Relaxed structures from a DFT study of In on Hf's site near the interface of amorphous HfO2 on amorphous InGa3Zn2O8

They can include metastable forms and reference structures, such as a clean host or a free molecule. Learned potentials proposed many of the starting structures, and made any amorphous part.

A periodic cell (Ga60Hf79In21O320Zn40, net moment 1 μB), relaxed in HSE06:
520
Lattice="11 11 0 -11 11 0 0 0 25.96" pbc="T T T"
O -4.705 8.387 0.002
O 6.269 8.398 0.022
Ga 0.866 4.833 0.185
Ga 0.87 15.867 0.158
O 0.636 1.33 0.397
O 0.643 12.347 0.381
Ga 1.799 9.347 0.561
Ga -9.191 9.37 0.57
O 4.505 5.751 0.748
O -6.687 10.989 0.662
O 4.269 10.989 0.664
O 4.514 16.752 0.724
O 0.525 8.046 0.835
O 0.487 19.107 0.841
O -0.73 5.828 0.945
O -7.554 8.465 0.906
O 3.438 8.46 0.917
O -0.718 16.86 0.925
Zn -6.232 12.891 1.003
Zn 4.759 12.892 0.985
In -1.252 2.426 1.106
In -1.246 13.453 1.102
O -3.288 9.97 1.296
O 7.715 9.955 1.312
O 1.827 16.518 1.649
O 1.825 5.498 1.671
O -3.817 5.85 1.698
Zn 7.29 11.844 1.704
Zn -3.703 11.857 1.699
O -3.819 16.86 1.716
Zn -3.921 7.964 1.777
Zn 7.071 7.971 1.794
In -1.222 9.813 1.831
In 9.784 9.798 1.839
O 1.027 10.365 1.938
O -9.957 10.373 1.962
Ga -6.496 9.781 2.097
Ga 4.489 9.775 2.094
Ga -9.598 12.29 2.15
Ga 1.4 12.291 2.133
O -4.778 13.627 2.147
O 6.215 13.615 2.137
Zn -5.3 15.584 2.084
Zn 5.702 15.576 2.075
O -7.847 13.022 2.194
O 3.147 13.031 2.18
Ga 0.509 6.76 2.268
O -1.981 7.785 2.341
Ga 0.508 17.776 2.253
O 0.587 3.02 2.401
O 0.585 14.025 2.394
In 3.465 17.768 2.443
O -1.987 18.775 2.366
O -2.103 3.717 2.547
Ga -2.108 5.603 2.528
In 3.459 6.765 2.46
O 9.346 11.85 2.477
O -1.653 11.867 2.469
O -2.095 14.739 2.552
Ga -2.11 16.628 2.55
Zn 2.618 3.84 2.705
Zn 2.61 14.849 2.689
O -5.783 8.08 2.857
O 5.21 8.081 2.867
O 5.767 11.05 2.979
O -5.225 11.057 2.983
O 1.721 18.852 3.131
O 1.712 7.846 3.151
O 4.222 4.91 3.376
O 4.22 15.916 3.36
O -0.415 5.785 3.547
O -7.655 10.168 3.479
O 3.328 10.173 3.468
O -0.404 16.794 3.537
Zn -3.45 13.889 3.623
Zn 7.546 13.869 3.619
Ga -9.487 9.654 3.734
Ga 1.498 9.658 3.722
Zn -6.952 12.01 3.72
Zn 4.038 12.013 3.703
Ga 0.154 4.062 3.892
Ga 0.151 15.068 3.885
O -0.718 9.643 3.974
O -0.715 20.638 3.983
O -9.832 11.753 4.092
O 1.163 11.757 4.07
O -2.824 6.049 4.287
O -2.804 17.047 4.322
In -1.966 7.957 4.484
Ga -4.258 10.655 4.47
Ga 6.736 10.653 4.467
In -0.921 11.796 4.497
In 10.081 11.784 4.51
In -1.963 18.963 4.511
O 1.887 4.277 4.567
O 1.887 15.276 4.555
Ga -5.567 7.883 4.708
Ga 5.435 7.88 4.716
O -3.916 8.889 4.677
O 7.084 8.889 4.683
O 3.471 6.904 4.878
O -2.981 11.968 4.939
O 8.017 11.962 4.943
O 3.461 17.9 4.879
O -0.766 2.956 5.034
O -0.761 13.966 5.038
O -4.394 14.574 5.105
O 6.593 14.569 5.087
Ga 3.449 16.057 5.15
Ga 3.449 5.059 5.159
O -7.318 12.966 5.289
O 3.674 12.964 5.276
Ga -3.794 5.195 5.546
O 1.598 9.312 5.574
Ga -3.783 16.198 5.579
O 1.599 20.293 5.583
O -5.111 6.443 5.71
O 5.9 6.449 5.726
O -5.138 11.246 5.97
O 5.856 11.245 5.967
In -9.103 12.263 6.026
In 1.888 12.262 6.012
Ga 2.747 8.037 6.108
Ga 2.751 19.023 6.124
Zn -5.937 13.917 6.182
Zn 5.059 13.904 6.168
O -6.44 8.698 6.326
O 4.557 8.704 6.329
O -1.285 7.902 6.437
O -0.209 11.335 6.544
O -1.281 18.905 6.466
O -0.203 0.326 6.565
Zn -0.005 9.327 6.665
Zn 0.01 20.32 6.698
Ga -0.578 3.402 6.801
O 4.067 4.546 6.83
Ga -3.553 12.116 6.759
Ga 7.435 12.106 6.765
Ga -0.573 14.404 6.808
O 4.061 15.533 6.824
Ga -6.273 10.383 7.097
Ga 4.721 10.391 7.102
O 1.028 2.647 7.314
O -3.073 5.186 7.265
O -0.483 5.151 7.268
O 1.034 13.643 7.317
O -0.473 16.148 7.293
O -3.063 16.188 7.3
Zn -5.353 7.236 7.41
Zn 5.633 7.244 7.419
O -7.985 11.009 7.385
O 3.007 11.017 7.375
O -1.927 2.328 7.58
Ga -1.902 6.619 7.603
O -4.682 13.324 7.58
O -1.927 13.332 7.583
O 6.305 13.322 7.577
Ga -1.89 17.618 7.633
O 2.021 7.445 7.683
O 2.03 18.436 7.705
O -2.705 10.765 7.776
O 8.295 10.772 7.788
Zn 0.901 5.908 8.248
O -3.606 7.649 8.209
O 7.385 7.659 8.227
Ga -1.097 11.642 8.191
Ga 9.907 11.649 8.204
Zn 0.903 16.913 8.277
O 0.377 9.832 8.645
O -5.228 10.384 8.59
O 5.764 10.413 8.594
In -3.335 3.615 8.681
In -3.328 14.61 8.722
O 0.402 20.815 8.67
Ga 4.192 4.688 8.765
Ga -3.566 9.411 8.836
Ga 7.426 9.428 8.844
Ga 4.194 15.676 8.753
O -6.473 6.674 8.881
O 4.522 6.68 8.895
Ga -8.811 10.366 8.908
Ga 2.177 10.355 8.886
Zn 1.742 2.682 9.024
Zn 1.763 13.667 9.023
O -7.253 13.892 9.121
O -0.827 6.904 9.191
Zn -5.502 12.512 9.168
Zn 5.461 12.542 9.197
O 3.754 13.888 9.162
O -0.815 17.901 9.223
Ga 2.821 7.41 9.417
Ga 2.834 18.407 9.439
O 5.984 15.647 9.542
O -5.013 15.657 9.534
O 2.337 5.489 9.565
O -7.564 9.191 9.581
O 3.435 9.194 9.559
O 2.365 16.474 9.582
Ga -0.307 8.7 9.985
O -9.055 11.806 9.978
O 1.929 11.79 9.962
O -1.117 11.998 10.022
O 9.918 12 10.038
Ga -0.29 19.705 10.021
O -2.081 9.322 10.111
O 8.931 9.35 10.115
O -3.842 13.075 10.13
O 7.163 13.073 10.109
In -4.707 6.636 10.192
In 6.33 6.647 10.171
O -2.162 4.176 10.429
O -4.605 8.815 10.468
O 6.403 8.845 10.467
O -2.18 15.172 10.497
O 1.312 7.861 10.565
O 1.331 18.837 10.608
Ga -1.469 5.874 10.659
Ga -6.148 9.882 10.666
Ga 4.837 9.883 10.674
O -6.186 11.696 10.736
Ga -1.459 16.872 10.71
O 1.089 3.192 10.751
O 4.798 11.701 10.775
O 1.108 14.164 10.764
Ga -2.708 11.929 11.006
Ga 8.314 11.955 10.995
Zn 0.46 11.452 11.12
In -7.644 13.059 11.142
O -2.879 6.861 11.158
Zn -10.5 11.484 11.173
In 3.287 12.999 11.209
O -2.854 17.894 11.16
Ga 1.82 4.861 11.383
Ga 1.829 15.842 11.367
O 3.513 4.083 11.635
Zn 7.294 14.494 11.597
O -0.052 5.366 11.681
Ga -3.078 8.801 11.668
Ga 7.928 8.841 11.657
Zn -3.745 14.464 11.704
O 3.482 15.009 11.733
O -0.003 16.359 11.674
O 0.063 9.616 11.829
O 0.078 20.611 11.845
O -5.927 6.635 11.883
O 5.199 6.613 11.901
In -0.716 14.143 12.04
In -0.666 3.142 12.073
O -3.338 10.668 12.179
O 7.659 10.726 12.188
O 4.48 9.318 12.368
O -6.498 9.384 12.386
Ga 4.76 5.013 12.541
Ga 1.112 8.076 12.461
O -2.618 13.049 12.52
O 8.44 13.104 12.491
Ga 4.727 16.011 12.536
Ga 1.125 19.031 12.5
O 2.067 6.386 12.78
O -0.015 12.276 12.816
O 2.09 17.305 12.82
O 0.113 1.313 12.903
O 2.808 11.944 12.922
O -8.084 12.081 12.898
O 6.207 15.051 13
O -4.965 14.834 13.079
Zn 5.705 8.036 13.187
Zn -5.343 8.05 13.177
O 1.272 3.807 13.316
O -0.438 7.464 13.399
O -3.438 8.235 13.358
O 7.601 8.3 13.35
Zn 10.375 10.451 13.448
O 1.148 14.659 13.407
O -0.392 18.411 13.449
Zn -0.618 10.414 13.467
Zn 3.452 10.218 13.613
Zn -7.589 10.293 13.562
O -1.504 15.375 13.593
O -1.299 4.228 13.803
Hf 0.219 5.58 13.852
Hf 0.196 16.479 13.882
O 2.06 8.658 14.041
O 2.14 19.619 14.035
Hf 1.757 2.099 14.117
Hf -3.586 11.772 14.081
Hf 7.433 11.82 14.078
Hf 1.54 12.873 14.136
O 4.181 5.275 14.305
O 4.264 16.184 14.373
Zn -2.068 7.541 14.516
Zn -2.036 18.586 14.501
Hf 3.149 6.962 14.662
O -2.065 10.657 14.72
O 8.887 10.69 14.719
Hf 3.145 17.875 14.668
O 5.766 12.995 14.779
O -5.294 12.837 14.897
O -6.082 7.838 14.967
O 4.901 7.95 14.952
O 0.544 10.851 15.067
Hf 5.692 14.979 15.087
O 0.349 21.556 15.116
O -4.812 10.438 15.241
Hf -5.74 14.806 15.182
O 1.627 5.741 15.327
O 6.141 10.587 15.263
O -2.548 13.065 15.294
O 8.561 13.144 15.32
O 1.652 16.668 15.344
O -7.904 10.8 15.408
O 3.291 10.548 15.519
O 3.071 13.351 15.505
O -7.849 13.877 15.453
In -2.292 15.173 15.511
O -3.723 5.042 15.622
O -0.933 5.961 15.616
O -4.18 16.035 15.648
O -0.883 16.829 15.658
O 0.664 1.962 15.811
Hf -1.89 4.119 15.791
O 0.438 13.216 15.827
Hf -9.407 9.441 16.121
Hf 1.566 9.454 16.147
Hf 9.983 11.811 16.098
Hf -1.079 11.908 16.097
O -3.033 18.875 16.119
O -2.972 7.862 16.182
Hf 4.662 11.872 16.156
Hf -6.234 11.576 16.278
Hf -4.811 8.705 16.384
Hf 6.155 8.816 16.404
O 2.691 7.674 16.582
O 2.651 18.624 16.586
O -0.009 8.123 16.741
O -0.043 19.115 16.714
O -0.024 4.043 16.974
Hf 0.668 17.249 17.026
Hf 0.669 6.203 17.055
O 5.384 14.936 17.075
Hf 1.913 2.98 17.169
Hf 1.921 13.825 17.166
O -5.773 14.918 17.194
O 0.336 15.116 17.283
O -6.239 9.737 17.47
O -0.994 10.403 17.494
O 9.99 10.371 17.53
O -5.51 7.168 17.622
O 5.463 7.191 17.567
O 6.03 12.189 17.635
O -2.524 15.31 17.598
O -2.539 4.251 17.718
O -4.932 12.144 17.719
Hf -1.91 19.45 17.747
Hf -4.136 5.576 17.842
Hf -1.887 8.505 17.801
O 4.894 9.758 17.825
O -7.468 12.733 17.821
Hf -4.233 16.548 17.775
O -1.398 1.823 17.88
O 7.43 9.607 17.933
O 2.172 10.008 17.909
O -8.855 10.053 17.897
O 3.573 12.784 17.922
O -1.422 12.864 17.884
O 2.16 4.832 17.996
O -3.627 9.584 18.015
O 2.192 15.8 18.006
Hf -7.348 8.075 18.407
Hf 3.671 8.082 18.411
O 1.112 12.573 18.523
O 1.119 1.797 18.63
O -2.759 6.81 18.705
O -2.822 17.812 18.681
Hf 5.319 13.791 18.827
Hf -1.003 14.675 18.836
Hf -0.895 3.62 18.877
O -0.238 5.726 18.881
Hf -5.719 13.763 18.861
O -0.263 16.81 18.889
O 1.668 7.498 19.006
O 1.663 18.548 19.026
Hf 6.436 10.912 19.225
Hf -0.793 11.448 19.224
Hf 10.087 11.408 19.258
Hf -8.306 11.472 19.308
Hf -4.42 10.997 19.352
Hf 2.734 11.4 19.35
O -4.878 15.667 19.479
O 6.113 15.715 19.455
O -0.856 8.393 19.572
O 3.782 17.349 19.602
O -0.915 19.411 19.563
O 3.845 6.418 19.651
O 6.953 13.071 19.828
Hf 1.797 5.614 19.909
O -4.018 13.066 19.867
Hf 1.74 16.647 19.949
O -7.501 9.402 20.009
O -6.328 11.921 19.999
O 4.677 11.901 20.017
O 3.324 9.385 20.095
O -2.503 10.796 20.145
O 8.373 10.786 20.114
O -10.2 10.736 20.155
O 0.834 10.722 20.209
O -2.158 15.517 20.238
O 0.747 3.898 20.33
O -2.112 4.48 20.252
O 0.759 14.886 20.259
Hf -1.527 6.453 20.44
O -1.066 13.086 20.426
O -6.841 14.414 20.444
O 4.214 14.409 20.437
Hf -1.591 17.49 20.414
O -1.097 2.059 20.464
Hf 0.96 8.726 20.541
Hf 0.869 19.747 20.532
O 6.151 9.731 20.943
O -4.757 9.788 20.999
O -8.619 12.547 21.148
O 2.387 12.587 21.112
Hf 4.731 5.307 21.169
Hf 4.724 16.302 21.163
O 0.413 6.745 21.278
O -2.898 7.666 21.335
Hf -3.409 14.308 21.314
Hf 7.612 14.271 21.292
O 0.376 17.77 21.29
O -2.947 18.686 21.345
Hf 0.593 2.289 21.521
Hf 0.596 13.317 21.513
O 2.669 5.578 21.74
O 2.648 16.602 21.748
Hf -6.565 9.057 21.844
Hf -2.796 9.605 21.838
Hf 8.085 9.627 21.815
Hf 4.387 9.025 21.884
O -0.74 20.471 21.937
O -4.379 4.902 21.985
O -5.695 7.178 21.957
O 5.284 7.166 22.019
O -0.659 9.431 21.975
Hf -6.792 12.998 22.025
Hf 4.224 12.99 22.005
O -4.396 15.919 22.02
O 2.301 8.402 22.144
O 2.303 19.448 22.066
O -1.88 5.668 22.467
O 4.233 10.949 22.536
O -6.741 10.959 22.534
O 6.226 13.144 22.52
O -4.78 13.165 22.526
O -1.909 16.684 22.465
O -2.307 2.796 22.939
Hf -3.755 6.665 22.934
O -2.302 13.812 22.931
O -6.774 14.96 22.911
O 4.225 14.968 22.889
Hf -3.78 17.681 22.959
O 0.484 3.45 23.135
Hf 1.642 6.734 23.078
O 0.476 14.482 23.117
Hf 1.656 17.803 23.072
O 0.433 0.925 23.24
O 0.452 11.941 23.228
O -3.776 8.702 23.482
O 7.155 8.723 23.485
O -2.263 10.727 23.515
O 8.659 10.752 23.492
Hf -0.352 21.162 23.744
Hf -0.261 10.14 23.778
Hf -1.334 15.371 23.85
Hf -1.334 4.349 23.866
O 0.371 8.179 23.995
O -6.717 8.912 24.003
O 4.258 8.916 24.032
O -7.823 12.696 24.028
O 3.167 12.704 24.026
O 0.364 19.234 23.97
O 3.108 6.344 24.414
Hf -3.899 13.222 24.42
Hf 7.101 13.206 24.412
O 3.108 17.371 24.402
O 0.311 5.766 24.509
O -5.211 5.973 24.454
O 5.79 5.968 24.489
O 0.314 16.808 24.483
Hf -7.055 10.847 24.563
Hf 3.922 10.855 24.565
Hf 1.278 2.161 24.677
O -2.519 6.6 24.719
O -4.89 11.308 24.693
O 6.069 11.312 24.709
Hf 1.27 13.19 24.662
O -2.53 17.646 24.73
Hf 4.141 4.481 24.786
Hf 4.145 15.491 24.768
O -2.974 3.94 25.038
O -9.048 10.309 24.98
O 1.9 10.283 24.958
O -2.972 14.968 25.023
Hf -3.475 9.942 25.134
Hf 7.49 9.945 25.148
Hf -0.797 7.34 25.398
Hf -6.36 7.461 25.362
Hf 4.625 7.452 25.374
O -5.578 14.009 25.416
O 5.414 14.016 25.401
Hf -0.797 18.366 25.38
O -0.326 3.479 25.535
O 2.332 3.81 25.475
O -1.363 9.404 25.523
O -0.323 14.509 25.525
O 2.331 14.838 25.451
O -1.402 20.417 25.493
Zn -3.781 5.502 25.792
Zn -3.766 16.516 25.811
O -2.773 12.34 25.899
O 8.212 12.304 25.895
